formula, case, theory, result
intermediate complex in the ligand exchange MoO2Br2 + TiCl4 → MoO2BrCl + TiBrCl3 in the gas phase, "singlet, whose only reacting bonds are the old Mo-Br and the new Mo-Cl, off the path", ωB97X-D3(BJ), Mo–Br distance (bond broken in the reaction) 2.44 Å; Mo–Br Mayer BO (bond cleaved in the reaction) 1.12; Ti–Cl distance (bond broken in the reaction) 4.79 Å; Ti–Cl Mayer BO (bond cleaved in the reaction) 0.00; d(Mo–Cl) for the bond formed by the reaction 2.26 Å; bond order (Mayer) of the Mo–Cl bond formed on going from reactants to products 1.14
product-side complex on the gas-phase ligand-exchange pathway from MoO2Br2 + GeH4 to MoH(O)2Br + GeH3Br, spin singlet, ωB97X-D3(BJ), Mo–Br distance (bond broken in the reaction) 2.99 Å; Mo–Br Mayer BO (bond cleaved in the reaction) 0.30; Ge–H distance (bond broken in the reaction) 3.56 Å; Ge–H Mayer BO (bond cleaved in the reaction) 0.00; d(Mo–H) for the bond formed by the reaction 1.70 Å; bond order (Mayer) of the Mo–H bond formed on going from reactants to products 0.93
the gas-phase ligand exchange MoBr4 + SiCl4 → MoBr3Cl + SiBrCl3, -, ωB97X-D3(BJ), "distance between the Mo and Br atoms of the reacting bond in the first reactant 2.36 Å; Mayer bond order of the reacting Mo-Br bond in the first reactant 1.17; Hirshfeld stockholder charge of the first reactant's molybdenum atom 0.49 e; length of the silicon–chlorine bond that reacts in the second reactant 2.02 Å; Mayer bond order in reactant 2 of the Si–Cl bond involved in the reaction 1.25; q(Si) (Hirshfeld, second reactant) 0.34 e"